First-principles data

rhombohedral Ca2Zr7O16 [R-3, no. 148] by r²SCAN → Zr 4d orbital occupancy per atom 1.7, normalized first moment of the occupied Zr 4d projected density of states about the VBM -3.21 eV, O 2p orbital occupancy per atom 5.0, normalized first moment of the occupied O 2p projected density of states about the VBM -2.14 eV